DFT results

Interstitial C in 4H-SiC [P63mc] (4H polytype, charge +1, spin 1/2, about C1 symmetry, nucleus: C with 4 Si at 1.84 to 1.90 Å, 3.68 Å from the atom with the most spin, mean of 2 alike) was studied in r2SCAN on HSE06 geometries (remark: in a test radical the isotropic part was over 25% off the all-electron value), where its isotropic ¹³C hyperfine coupling a equals 19.4 MHz and its axial ¹³C hyperfine coupling b (A∥ = a + 2b) equals 3.43 MHz.